First-principles data

Rb3CdH5 [I4/mcm], +2.4% biaxial strain in the (001) plane; PBEsol (remark: without LO-TO splitting); top zone-centre optical mode 1427 cm^-1